Calculated properties

At the PBEsol level, Hg2GeS4 (space group I-42m) shows an electron band mass of 0.16 m_0.